DFT results

tantalum disilicide (TaSi₂) in P6₂22, hexagonal, vanadium atom occupying a Si lattice site | RPBE on r2SCAN geometries (remark: not checked against measurements) | heat of solution of vanadium (references: bulk V and bulk Si) 1.25 eV
N_O near the a-HfO₂/a-InGaZn₄O₇ interface, d_int = 2.7 Å (in a-InGaZn₄O₇, from interface #1) | HISS (remark: one site in one model; includes a wider rearrangement of the stack; an unsure charge correction; its depth differs with its charge; the same calculation in HSE06 missed its lab check) | thermodynamic transition level ε(+5/+4) relative to the valence band maximum of amorphous InGaZn₄O₇ 1.95 eV
bare Ge(100), with buckled dimers (p(2×2)), C atom (bonded to 3 H and N; one of 6 alike) of intact adsorbed HfCp(NMe2)3, coverage 0.78 per nm² | HSE06 ΔSCF on r2SCAN+rVV10 geometries (remark: not checked against measurements; partly dissociated, with a bond stretched by over 18%) | C 1s core-level shift relative to C bonded to 3 H and one N in gas-phase CpHf(NMe2)3 -0.24 eV
reaction Rh(acac)* + O* → Rh* + CH₃C(O)₂CHC(CH₃)O* on Rh(100), acac: acetylacetonate | rev-vdW-DF2 (remark: this method missed its lab check) | activation barrier with respect to the separately adsorbed reactants 1.48 eV
(001)-oriented monoclinic P21/c ZrO₂ between two Ta-ended TaN(111) electrodes, short-circuited, 8 cation planes thick, clamped to the polar phase's lattice, twofold axis a along the polar phase's long axis, rock-salt TaN strained to fit the film, abrupt single-domain model | LDA on r2SCAN+rVV10 geometries (remark: not checked against measurements; a band edge may be pinned at the Fermi level) | through-thickness electric field in the film (absolute value) 0.0 MV/cm
a-Ga₂O₃, O atom (bonded to 3 Ga; 3.96 Å from the defect) at interstitial H (charge +1; as a hydroxyl; nearest metals Ga at 2.4 Å, Ga at 2.4 Å, Ga at 2.5 Å, Ga at 2.5 Å and Ga at 2.6 Å) | HSE06 on r2SCAN geometries (remark: such values missed their lab check; a learned potential made the glass) | ¹⁷O quadrupole coupling constant (C_Q) 6.62 MHz
baddeleyite (zirconium dioxide), La_Zr-Sc_Zr, charge -1, spin 1/2, about C1 symmetry, nucleus: O with 3 Zr at 2.05 to 2.15 Å, 4.91 Å from the atom with the most spin | HSE06 (remark: this charge is never the stable one) | ¹⁷O principal hyperfine coupling constant (smallest in magnitude) -0.18 MHz | oxygen-17 hyperfine interaction tensor eigenvalue with the middle absolute value -0.29 MHz | ¹⁷O A-tensor eigenvalue of largest magnitude -8.31 MHz | core contribution to the ¹⁷O Fermi contact term 2.11 MHz
bcc Mo symmetric tilt Σ9 (221)/[1-10] GB with Ni solute, one impurity atom per 0.89 nm² | r2SCAN (remark: this method missed its lab check) | energy change on moving the solute from a substitutional site in bulk Mo to the most stable segregation site -2.02 eV
amorphous In-Ga-O with In:Ga = 1:2, O atom (bonded to 2 In and 2 Ga; 3.54 Å from the defect) at interstitial H (charge -1; as a hydroxyl; nearest metals Ga at 2.3 Å, Ga at 2.5 Å, In at 2.5 Å, Ga at 2.9 Å and In at 3.0 Å) | LAK on r2SCAN geometries (remark: such values missed their lab check; a learned potential made the glass; metals trap two of the electrons, and in HSE06 such forms are almost never as stable as charge +1; includes a lasting rearrangement of the glass) | ¹⁷O quadrupole coupling constant (C_Q) -1.90 MHz
gas-phase protolysis Ti(CH3)2Cp2 + HCOOH → Ti(HCOO)(CH3)Cp2 + CH4 | ωB97X-D3(BJ) | entropy of activation at 298 K and 1 bar (singlet pathway, from separated reactants) -178.6 J/(mol K) | ZPE contribution to ΔH‡ relative to the separated reactants on the singlet surface -3.0 kJ/mol
Si/Ti-terminated Ti₅Si₃(0001) with one Ti atom 1.1 Å below the surface replaced by Cu | rev-vdW-DF2 (remark: this method missed its lab check on pure metals) | reaction energy ΔE for host + Cu(s) → Cu-substituted host + Ti(s) 1.78 eV | segregation energy ΔE_seg referenced to a like site 3.8 Å beneath the surface (negative values favour this site) 0.34 eV
HfF4(100), ligand transfer F* + TiCl4 → Cl* + TiFCl3, which hands Cl to a top Hf atom (originally bonded to 6 F; already with 2 Cl in place of as many F), 1.52 nm² cell | transition-state theory on HSE06-D3(BJ)//r2SCAN+rVV10 (remark: r2SCAN+rVV10 missed its lab check on barriers; a higher saddle may lie on the way; other bonds change too; the barrier may be largely the molecule's release from another site; the products lie above the transition state; the saddle may be that of another motion) | log10 of the reaction rate per free site (s⁻¹) from the gas at 1 Torr and 150 °C 1.4 | log10 of the reaction rate per free site (s⁻¹) from the gas at 1 Torr and 250 °C 1.1 | log10 of the reaction rate per free site (s⁻¹) from the gas at 1 Torr and 350 °C 0.9 | log10 of the rate constant (s⁻¹) from the adsorbed state at 150 °C 5.0 | log10 of the rate constant (s⁻¹) from the adsorbed state at 250 °C 6.5 | log10 of the rate constant (s⁻¹) from the adsorbed state at 350 °C 7.5
Ag(111)-supported Ti4 cluster, most stable flat-lying geometry | r2SCAN+rVV10 | shortest Ti-Ti distance in the cluster 2.49 Å | d_min to surface Ag 2.74 Å | Q_Bader of the cluster 2.08 e | sum of the Hirshfeld spin moments of the cluster atoms 0.7 Bohr magnetons | adhesion energy relative to the free cluster frozen in its supported geometry (positive = bound) 7.32 eV
Mo_W defect in freestanding single-layer 2H-WS₂ at +4% biaxial strain | rev-vdW-DF2 (remark: not checked against measurements) | neutral formation energy with elemental references body-centred cubic molybdenum and tungsten -0.22 eV
amorphous In-Ga-Zn oxide (In:Ga:Zn = 1:2:1), O atom (bonded to 2 In and 2 Zn; 3.99 Å from the defect) at an O vacancy with one H 2.3 Å away (charge -1; as H on metal; the missing O was bonded to 1 In, 2 Ga and 1 Zn; the metals nearest to the vacant site are Ga at 1.6 Å, In at 1.7 Å, Ga at 2.5 Å, Zn at 2.6 Å and In at 3.7 Å) | r2SCAN (remark: such values missed their lab check; a learned potential made the glass; metals trap two of the electrons, and in HSE06 such forms are almost never as stable as charge +1) | ¹⁷O quadrupole coupling constant (C_Q) -1.62 MHz | electric field gradient asymmetry parameter 0.78
the gas-phase oxidative addition Rh(C2H4)Cp + HF → RhH(C2H4)CpF | r2SCAN-D4//ωB97X-D3(BJ) (remark: the same calculation in ωB97M-V missed its lab check on activation energies) | activation enthalpy at 298 K relative to the separated reactants on the singlet surface -13.9 kJ/mol
the aqueous cleavage of the Si-Si bond of SiH(SiH3)2-SiH3 (a cluster model of silicon) by water, 4 further explicit waters, in pure water, an alternative to the lowest path found, associative path | r2SCAN-D4/SMD//B3LYP-D4 (remark: this method missed its lab check) | activation free energy at 25 °C (largest rise from the reactants or any earlier minimum) 142.5 kJ/mol
acetylacetone (enol) adsorbed on GaN(10-10), with one F on each top Ga and one H on each top N, adsorbed without dissociation, 1.01/nm² | r2SCAN+rVV10 | shortest hydrogen bond donated by surface N-H groups, H···O distance 1.91 Å | largest C-O bond length change upon adsorption 0.014 Å
interstitial H in amorphous In-Ga-Mg oxide (In:Ga:Mg = 1:1:1), Fermi level at the conduction band minimum, against ½H2 | HSE06 (remark: a learned potential made the glass; the activation energy is too high, to judge by measurements on In-Ga-Zn oxides) | standard deviation across samples of the minimum formation energy plus long-range diffusion barrier, charge +1 0.10 eV
MnCl2(10-14), reaction Mn* + PEt3(g) → Mn(PEt3)* at a top Mn atom (originally bonded to 5 Cl), 1.58 nm² cell | r2SCAN+rVV10 (remark: not checked against measurements) | ΔE of ligand uptake -1.45 eV
ferroelectric Pca2_1 Hf₀.₅Zr₀.₅O₂(001) film sandwiched between Ta-terminated TaN(111) electrodes under short-circuit conditions, single-domain ordered alloy with 8 cation layers, abrupt contacts to rock-salt TaN strained to the film's lattice, zero of polarization at cubic fluorite, polarized away from the top contact, where 1/2 O is added per outermost cation | HSE06 band edges on the r2SCAN+rVV10 line-up (remark: this method missed its lab check; an electrode reconstructed) | conduction-band offset from the electrode Fermi level (P away from the interface) 1.13 eV | Φn (P pointing toward the interface) 2.22 eV | Schottky barrier for holes ΦBp (P away from the contact) 4.66 eV | hole Schottky barrier height with polarization pointing toward the interface 3.57 eV
amorphous 4:1:1 indium-gallium-zinc oxide, Zn atom (bonded to 4 O; 2.95 Å from the defect) at an O vacancy with one H 3.2 Å away (charge -1; as H on metal; the missing O was bonded to 2 In, 1 Ga and 1 Zn; the metals nearest to the vacant site are Ga at 1.5 Å, In at 1.9 Å, In at 2.1 Å, Ga at 3.7 Å and In at 3.8 Å) | LAK on r2SCAN geometries (remark: such values missed their lab check; a learned potential made the glass; it may ionize in a larger cell; metals trap two of the electrons, and in HSE06 such forms are almost never as stable as charge +1; includes a lasting rearrangement of the glass; the sign means little, as η is near 1) | ⁶⁷Zn NMR quadrupolar coupling parameter C_Q -17.6 MHz
platinum dialuminide (PtAl₂) in Fm-3m, cubic, Fᵢ, HF and H₂ partial pressures of 1 bar each, compound formation neglected | PBEsol on rescaled r2SCAN geometries (remark: not checked against measurements; the lowest interstitial has a host atom off its site, which may take a high barrier to reach; in the undisturbed crystal it would dissolve less, bind to vacancies more strongly and perhaps move faster) | log10 of the fluorine solubility (atoms per host atom) at 100 °C -10.8 | log10 of the fluorine solubility (atoms per host atom) at 400 °C -7.5 | log10 of the fluorine solubility (atoms per host atom) at 800 °C -5.9
surface reaction SiH₃Cl* → SiH₃* + Cl* on silicon-terminated NbSi₂(10-12) precovered with 3.9 N(CH₃)₂/nm², cell cross-section 1.53 nm^2 | harmonic transition-state theory on RPBE//rev-vdW-DF2 (remark: an adsorbed state may be short-lived; the layer rearranges into a higher form than its reference, and a lower one may exist; only an estimate, as no saddle converged; the reactant is unbound in this method, so this means little) | log10(k1/s⁻¹), forward step, T = 200 °C 0.7 | log10(k1/s⁻¹), forward step, T = 300 °C 2.4 | log10(k1/s⁻¹), forward step, T = 400 °C 3.6
amorphous Ga-Zn oxide (Ga:Zn = 1:5), O atom (bonded to 3 Zn; 3.97 Å from the defect) at an O vacancy holding two H (charge +2; as one H on metal and a hydroxyl; the missing O was bonded to 2 Ga and 1 Zn; nearest metals Ga at 1.7 Å, Zn at 2.0 Å, Ga at 2.9 Å, Zn at 3.0 Å and Ga at 3.3 Å) | HSE06 on r2SCAN geometries (remark: such values missed their lab check; a learned potential made the glass) | ¹⁷O quadrupole coupling constant (C_Q) 5.05 MHz
zinc-blende boron phosphide in F-43m, cubic, Br_P | HSE06 | zero-phonon line (ZPL) for electron capture at q = +2 1.03 eV
amorphous Ga-Zn oxide (Ga:Zn = 2:1), O atom (neighbours Ga at 1.83 Å (which has 4 O), Ga at 1.84 Å (5 O), Zn at 2.16 Å (6 O)), defect-free, quenched sample 1, 1 eV broadening, energy scale calibrated to ZnO's measured peak | LAK with a full core hole on r2SCAN geometries (remark: not checked against measurements; a learned potential made the glass) | O K-edge XANES peak height (absolute cross section, peak 1 of 3) 1.06 Mb | cross section at the 2nd of 3 maxima in the O K-edge NEXAFS 0.81 Mb | σ_peak (O K-edge XAS, peak 3 of 3) 0.40 Mb
amorphous phase of InGaZnO₄ (3 K/ps quench), O atom (bonded to 1 Ga and 2 Zn; 3.84 Å from the defect) at an O vacancy (charge +2; the missing O was bonded to 3 Ga; nearest metals Ga at 1.6 Å, Ga at 2.1 Å, Ga at 2.7 Å, Ga at 2.7 Å and In at 3.2 Å) | r2SCAN (remark: such values missed their lab check; a learned potential made the glass; includes a lasting rearrangement of the glass) | ¹⁷O quadrupole coupling constant (C_Q) 3.11 MHz | electric field gradient asymmetry parameter 0.25
beta-silicon nitride in P6₃/m, hexagonal, B_Si-C_Si, net magnetization 2 μB (q = +1), 1 μB (q = 0), metastable geometry for q = 0 | r2SCAN (remark: such energies were too low in their lab check) | vertical emission energy for radiative electron capture at charge state +1 3.76 eV | vertical photoionization energy for hole emission from charge state +1 1.23 eV
amorphous In-Zn-O with In:Zn = 1:1, O atom (neighbours Zn at 1.93 Å (which has 4 O), In at 2.03 Å (4 O), Zn at 2.05 Å (5 O), Zn at 2.08 Å (4 O); 2.42 Å from the defect) at an O vacancy (charge +2; the missing O was bonded to 2 In and 2 Zn; nearest metals In at 2.4 Å, In at 2.7 Å, Zn at 2.7 Å, Zn at 2.7 Å and Zn at 2.7 Å) | r2SCAN with a full core hole (remark: such values missed their lab check; a learned potential made the glass) | shift in the O K-edge absorption threshold with respect to the same atom without the defect -0.38 eV | O K-edge absorption centroid shift relative to the same atom without the defect -0.32 eV
bare CoO(100), ligand transfer O* + SF4 → O-SF3* + F*, which hands F to a top Co atom (originally bonded to 5 O), 1.42 nm² cell | rev-vdW-DF2//r2SCAN+rVV10 (remark: not checked against measurements; includes a rearrangement of the surface) | ΔE from the separated reactants to the product -1.26 eV
Mo/Si-terminated tetragonal MoSi₂(110) with one Mo atom at 2.3 Å depth replaced by Ru | rev-vdW-DF2 | height of Ru relative to the top atomic plane of the clean surface -2.37 Å | distance of Ru from the ideal lattice position 0.06 Å | minimum Ru–Si interatomic distance 2.56 Å | Bader charge of the ruthenium atom -0.66 e | Δr_max (host atoms) 0.08 Å